Simulation summary

Task: estimate the WC result for a L12 Co₃Ta(1 1 1) slab [Pm3̄m] (thickness t = 8.3 Å) (remark: doubtful: it includes the strain energy of another functional's geometry).
Answer: E_surf 3.3 J m⁻²

Task: estimate the PBEsol result for a hexagonal BiBaLi(101̄0) slab [P6̄2m] (thickness t = 14.5 Å) (remark: doubtful: it includes the strain energy of another functional's geometry).
Answer: E_surf 0.6 J m⁻²

Task: estimate the PBEsol result for an orthorhombic CuPbSrO₃(1 0 0) slab [Imm2] (thickness t = 7.0 Å).
Answer: E_surf 0.6 J m⁻²

Task: estimate the PET-OMat-S (machine-learned potential) result for an ilmenite-type TiZnO₃(0001) slab (thickness t = 18.4 Å).
Answer: E_surf 0.5 J m⁻²

Q: What does PET-OMAD-S (machine-learned potential) give for the (11-20) surface of Mg2SSe [R3m] (6.1 Å film)?
A: The E_surf is 0.6 J m⁻².

Task: estimate the PBE result for a tetragonal Pd₂LaSi₂(1 0 0) slab [I4/mmm] (thickness t = 4.3 Å).
Answer: E_surf 1.3 J m⁻²

Q: What does PBEsol give for a monoclinic Cd₄BeSe₂Te₃(0 1 0) slab [Cm] (thickness t = 4.3 Å)?
A: The E_surf is 0.3 J m⁻².

Q: What does MACE-MPA-0 (machine-learned potential) give for a trigonal FeMg₂SrH₈(101̄0) slab [P3̄m1] (thickness t = 3.9 Å)?
A: The E_surf is 0.6 J m⁻².